## a single Ru adatom on Ti(0001) under 1.5% of biaxial compression
PBEsol results
remark: the program warned about an electronic state
distance to the nearest Ti atom (at the easiest hop's saddle): 2.23 Å
height above the clean surface's outermost atom (at the easiest hop's saddle): 1.57 Å
magnitude of its Hirshfeld spin moment (at the easiest hop's saddle): 0.01 μB

## single Ir adatom on unpassivated Ti-terminated TiN(111)
rev-vdW-DF2 results
remark: the program warned about an electronic state
distance to the nearest Ti atom (at its lowest site): 2.43 Å
height above the clean surface's outermost atom (at its lowest site): 1.82 Å
Bader charge (at its lowest site): -1.21 e
magnitude of its Hirshfeld spin moment (at its lowest site): 0.04 μB